Simulation summary

| Compound | Symmetry | Method | Result |
|---|---|---|---|
| Ti₂NiO₆ | P4₂/mnm | r2SCAN+U | net magnetization 0.0 μB per atom |
| BaGeN₂ | Cmce | PBEsol | calculated minimum direct band gap 2.18 eV; calculated Eg (with SOC) 2.18 eV |